DFT results

formula; case; theory; remark; segregation energy from a substitutional site in bulk Ru (negative if bound) (most stable site) [eV]
Sn at the Σ13 (31-40)[0001] symmetric tilt grain boundary in hcp Ru; one solute atom per 0.83 nm²; RPBE; the same calculation in r2SCAN missed its lab check; -1.12